First-principles data

G0W0 from r2SCAN, before the exciton predicts that RbLiP2O6 (Fdd2) has a calculated band gap by G0W0, before the exciton of 9.10 eV. G0W0 from r2SCAN, before the exciton predicts that Y2P4O13 (C2/c) has a calculated band gap by G0W0, before the exciton of 8.91 eV. G0W0 from r2SCAN, before the exciton gives Sr3Ga4O9 (P-1) a calculated band gap by G0W0, before the exciton of 5.53 eV. G0W0 from r2SCAN, before the exciton gives ZrS3 (P2_1/m) a calculated band gap by G0W0, before the exciton of 2.26 eV. G0W0 from r2SCAN, before the exciton predicts that ordered Hf0.5Ti0.5O2 (P2_12_12) has a calculated band gap by G0W0, before the exciton of 4.53 eV. G0W0 from r2SCAN, before the exciton predicts that Zr3WN6 (Ia-3) has a calculated band gap by G0W0, before the exciton of 1.69 eV. G0W0 from r2SCAN, before the exciton gives Sr5Ga6O14 (P2_1/c) a calculated band gap by G0W0, before the exciton of 5.62 eV. G0W0 from r2SCAN, before the exciton predicts that Mg6GeO8 (Fm-3m) has a calculated band gap by G0W0, before the exciton of 7.61 eV. G0W0 from r2SCAN, before the exciton predicts that BSe2 (P2_1/c) has a calculated band gap by G0W0, before the exciton of 3.22 eV.